{"compound": "NbZr2O6", "space_group": "I4/mmm", "method": "SevenNet-l3i5 (machine-learned potential)", "average volume per atom [Å3/atom]": 11}